DFT results

r2SCAN+rVV10 predicts that MgPdBi (F-43m, #216) has a plasma frequency along a of 6.15 eV, a plasma frequency along b of 6.15 eV, a plasma frequency along c of 6.15 eV and a highest plasma frequency of any direction of 6.15 eV.

r2SCAN+rVV10 predicts that B19 Mg<sub>0.5</sub>Cd<sub>0.5</sub> has a plasma frequency along a of 6.64 eV, a plasma frequency along b of 7.33 eV, a plasma frequency along c of 6.08 eV and a highest plasma frequency of any direction of 7.33 eV.

r2SCAN+rVV10 predicts that Ca<sub>5</sub>B<sub>3</sub>N<sub>6</sub> (Im-3m, #229) has a plasma frequency along a of 1.95 eV, a plasma frequency along b of 1.95 eV, a plasma frequency along c of 1.95 eV and a highest plasma frequency of any direction of 1.95 eV.

r2SCAN+rVV10 predicts that Rb<sub>2</sub>HgAsBr<sub>6</sub> (Fm-3m, #225) has a plasma frequency along a of 2.81 eV, a plasma frequency along b of 2.81 eV, a plasma frequency along c of 2.81 eV and a highest plasma frequency of any direction of 2.81 eV.

r2SCAN+rVV10 predicts that Sc<sub>3</sub>Te<sub>2</sub>S<sub>2</sub> (C2/m, #12) has a plasma frequency along a of 2.26 eV, a plasma frequency along b of 3.62 eV, a plasma frequency along c of 2.46 eV and a highest plasma frequency of any direction of 3.62 eV.

r2SCAN+rVV10 gives BiIn<sub>2</sub>Te<sub>3</sub> (P-3m1, #164) a plasma frequency along a of 4.13 eV, a plasma frequency along b of 4.13 eV, a plasma frequency along c of 4.24 eV and a highest plasma frequency of any direction of 4.24 eV.

r²SCAN gives KSrNb<sub>2</sub>O<sub>6</sub> (P4/mmm, #123) a plasma frequency along a of 3.74 eV, a plasma frequency along b of 3.74 eV and a plasma frequency along c of 3.64 eV.

r2SCAN+rVV10 gives MgSn2As2 (R-3m) a plasma frequency along a of 3.88 eV, a plasma frequency along b of 3.88 eV, a plasma frequency along c of 3.34 eV and a highest plasma frequency of any direction of 3.88 eV.